Simulation summary

At the r2SCAN meta-GGA level, CuGa2Si2 (R-3m) shows a density of 5.35 g/cm³, an energy above competing phases of 221 meV/atom, a cohesive energy of 3.62 eV/atom and a states at Fermi level of 0.38 per eV per atom.

According to r2SCAN+rVV10, CuGa2RhS5 (R3m) has a volume of 19 Å³/atom.

At the r2SCAN meta-GGA level, B2 VMn shows a density of 6.68 g/cm³, an energy above competing phases of -57 meV/atom, a cohesive energy of 4.17 eV/atom and a states at Fermi level of 0.62 per eV per atom.

According to r2SCAN+U, YCrSbO6 (Cc) has a calculated band gap of 0.8 eV.